Hg4SSeTe2 in #121 by HSE06 hybrid DFT -> calculated gap between filled and empty levels 0.000 eV